Computed values

hydrogen-terminated Si(001)-2×1 surface, reaction SnCl2(g) + H* → SnHCl2* (insertion in a surface bond) at a surface Si atom, 2.36 nm² surface cell | HSE06-D3(BJ)//r2SCAN+rVV10 with a ωB97M-V cluster correction (remark: not checked against measurements) | E(pre-reaction complex) − E(surface) − E(gas-phase reactant): -0.69 eV | final-state energy referenced to the separated reactants: -0.55 eV
α-quartz SiO₂(0001) at a coverage of 9.7 F nm⁻², etch step (*O)SiF3 + HF(g) → *OH + SiF4(g) (HF breaking the last Si-O back bond; once the site has reacted with 1 HF), 1.44 nm² supercell | HSE06-D3(BJ)//r2SCAN+rVV10 with a ωB97M-V cluster correction (remark: not checked against measurements) | E_ads = E(surface + reactant) − E(surface) − E(reactant): -0.24 eV | energy of the separated products relative to the separated reactants: -0.11 eV | reaction energy from separated reactants to adsorbed products: -0.53 eV | energy required to desorb the volatile reaction product: 0.42 eV
(100)-oriented MgO with a clean surface, ligand transfer O* + Hacac → O-H* + acac*, which hands acac to a top Mg atom (originally bonded to 5 O), surface unit cell of 1.41 nm² | r2SCAN+rVV10 (remark: not checked against measurements) | E_ads of the reactant prior to reaction (more negative = stronger binding): -0.96 eV | energy of reaction, separated reactants to product: -1.43 eV
hydroxylated m-HfO₂(1̄11) with 2.3 terminal and 2.3 bridging OH groups per nm², reaction O-H* + SiMe2(NMe2)2 → O-SiMe2(NMe2)* + HNMe2 (first ligand exchange), surface cell area 1.31 nm² | HSE06-D3(BJ)//r2SCAN+rVV10 (remark: not checked against measurements) | adsorption energy before reaction, E(adsorbed) − E(separated): -1.46 eV | energy of the separated products relative to the separated reactants, at the best site found: -1.86 eV
β-Si₃N₄(0001) terminated with 6.0 NH₂ and 6.0 NH groups per nm², reaction N-AlCl2* + NH3 → N-AlCl(NH2)* + HCl (co-reactant's ligand exchange; following N-H* + AlCl3 → N-AlCl2* + HCl; the grafted Al is bonded to one N and two NH2 of the surface), surface cell area 1.50 nm² | RPBE//r2SCAN+rVV10 (remark: not checked against measurements) | adsorption energy before reaction, E(adsorbed) − E(separated): -0.16 eV | overall reaction energy, from separated reactants to separated products: 1.21 eV | energy of the separated products relative to the separated reactants, at the best site found: 0.90 eV | reaction energy from separated reactants to adsorbed products, before desorption: 0.36 eV | E_des (product): 0.86 eV
otherwise H-terminated Si(001)-(2×1), reaction SiHCl3(g) → SiCl3* + H* (dissociative adsorption) at the two atoms of one dimer (bare Ge and bare Ge), surface cell area 2.36 nm² | RPBE//r2SCAN+rVV10 (remark: not checked against measurements) | adsorption energy before reaction, E(adsorbed) − E(separated): 0.36 eV | product energy referenced to the separated reactants: -0.93 eV
bare Re(0001), etch step HF(g) → F (on 3 Re) + H (on 3 Re) (HF breaking its H-F bond), 1.05 nm² cell | RPBE//r2SCAN+rVV10 (remark: not checked against measurements) | E_ads of the reactant prior to reaction (more negative = stronger binding): 0.05 eV | energy of reaction, separated reactants to product: -0.68 eV
H-terminated 4H-SiC(0001) with bilayer steps, reaction SiH4(g) + H* → SiH3* + H2(g) (exchange with a surface group; the molecule's Si atom gives one of its own H atoms to the leaving group, and takes the surface's) at a surface C atom at a step's edge, surface cell area 2.62 nm² | ωB97M-V//r2SCAN+rVV10 (remark: not checked against measurements) | adsorption energy before reaction, E(adsorbed) − E(separated): -0.25 eV | overall reaction energy, from separated reactants to separated products: 0.33 eV | reaction energy from separated reactants to adsorbed products, before desorption: 0.29 eV | E_des (product): 0.03 eV
hydroxylated α-Al₂O₃ substrate, (0001) face, bridging OH site density 15.3 nm⁻², reaction O-H* + Ti(OiPr)4 → O-Ti(OiPr)3* + iPrOH (first ligand exchange), surface cell area 1.37 nm² | RPBE//r2SCAN+rVV10 (remark: not checked against measurements) | adsorption energy before reaction, E(adsorbed) − E(separated): 0.87 eV | overall reaction energy, from separated reactants to separated products: 0.82 eV | energy of the separated products relative to the separated reactants, at the best site found: 0.51 eV | reaction energy from separated reactants to adsorbed products, before desorption: 0.91 eV | E_des (product): -0.09 eV
(111) surface of CaF₂, ligand transfer F* + BCl3 → Cl* + BFCl2, which hands Cl to a top Ca atom (originally bonded to 7 F), surface unit cell of 1.52 nm² | r2SCAN+rVV10 (remark: not checked against measurements) | E_ads of the reactant prior to reaction (more negative = stronger binding): -1.36 eV | net reaction energy including product desorption, relative to the separated reactants: -0.80 eV | reaction energy from the separated reactants to the adsorbed products, before desorption: -1.14 eV | reaction energy of the product desorption step: 0.35 eV
Ge(111):H (1 H per top Ge), etch step (*Ge)3GeH + H2O(g) → (*Ge)3Ge(OH) + H2(g) (H2O replacing H), 1.25 nm² supercell | HSE06-D3(BJ)//r2SCAN+rVV10 (remark: not checked against measurements) | E_ads = E(surface + reactant) − E(surface) − E(reactant): -0.13 eV | energy of the separated products relative to the separated reactants: 0.11 eV | reaction energy from separated reactants to adsorbed products: 0.04 eV | energy required to desorb the volatile reaction product: 0.07 eV
otherwise H-covered Ge(001)-2×1, reaction PH3(g) → PH2* + H* (dissociative adsorption; PH2 goes to the Ge atom and H to the Sn atom) at the two atoms of one dimer (bare Ge and bare Sn), 2.56 nm² cell | HSE06-D3(BJ)//r2SCAN+rVV10 (remark: not checked against measurements) | adsorption energy before reaction, E(adsorbed) − E(separated): -1.12 eV | product energy referenced to the separated reactants: -1.43 eV